First-principles data

Ir$_2$CoGa (space group P4/mmm) was studied in r2SCAN + SOC, where its μ$_{orb}$ of Ir (spins ∥ c) equals 0.045 μB, its μ$_{orb}$ of Co (spins ∥ c) equals 0.064 μB and its Ir orbital moment for magnetization along [110] equals 0.042 μB.
Mn4Ni15Ge (space group P4/mmm) was studied in r2SCAN + SOC, where its MCA constant equals -0.014 MJ/m³ and its E$_{MAE}$ equals -0.0011 meV per magnetic atom.
Within r2SCAN, PtGeSb (space group P2$_1$/c) is found to have a Ge-site V$_{zz}$ of -12.2 ×10²¹ V/m², a Ge quadrupolar coupling constant C$_Q$ (absolute value) of 57.6 MHz and a highest nuclear quadrupole resonance frequency of germanium of 8.79 MHz.
The 197Au Mössbauer spectrum of LaYAu2 (space group P4/mmm) was studied in r2SCAN, where its quadrupole splitting ΔE$_Q$ of Au equals 1.61 mm/s, its Au-site V$_{zz}$ equals 13.3 ×10²¹ V/m² and its asymmetry parameter of the electric field gradient at Au equals 0.96.
Within r2SCAN + SOC, LiFeSi2O6 (space group C2/c) is found to have a Fe orbital magnetic moment (spin quantization axis along [0.04 0 1]) of 0.014 μB and a Fe orbital moment for magnetization along the b axis of 0.013 μB.
AgTeO$_2$(NO$_3$) (space group Pbcn) was studied in GW (G₀W₀@r2SCAN), where its calculated smallest direct gap equals 4.47 eV, its calculated E$_{gap}$ with SO coupling equals 4.39 eV and its calculated min. direct gap (incl. SOC) equals 4.39 eV.
W incorporated on the Sb sublattice in wurtzite-derived Mg$_2$SbN$_3$ (chemical potentials set by the host's decomposition products) was studied in r2SCAN with HSE06 band edges (remark: further charges may be stable), where its energy of defect formation with the Fermi level at the gap centre equals 0.49 eV.
Within r2SCAN, Ba$_2$In (space group I4/mmm) is found to have an In quadrupolar coupling constant C$_Q$ (absolute value) of 96.1 MHz and a highest nuclear quadrupole resonance frequency of indium of 16.0 MHz.
Within r2SCAN, LaZn$_3$As$_3$ (space group Pnma) is found to have a m$_{pol}$ (holes) of 0.50 m_0.
Within r2SCAN+rVV10, Sn(100) on YF3(010) (β-YF3 structure) is found to have an interfacial distance of 2.86 Å.
The 197Au Mössbauer spectrum of Sr$_2$AuGaP (space group P2$_1$/m) was studied in r2SCAN+rVV10, where its quadrupole splitting ΔE$_Q$ of Au equals 5.35 mm/s, its Au-site V$_{zz}$ equals 48.0 ×10²¹ V/m² and its asymmetry parameter of the electric field gradient at Au equals 0.56.
Within r2SCAN+U, TlTi$_2$F$_7$ (space group Cmmm) is found to have an E above hull of 16 meV atom⁻¹.